With r2SCAN+rVV10, we obtain for an isolated TiO2(101) slab of 6 cation layers cleaved from bulk anatase (I41/amd) (2 × 1 lateral supercell, no passivation, Ta_Ti ×1 and N_O ×1 per 39 Å² cell, dopants in the outermost cation plane) (remark: not checked against measurements) a mean Ta ECoN of 5.8, an average nearest-neighbor bond length of Ta of 1.987 Å, an avg. Ta partial charge (Bader) of 2.87 e, a ⟨CN⟩(N–cation) of 3, an average nearest-neighbor bond length of N of 1.920 Å and an avg. N partial charge (Bader) of -1.38 e.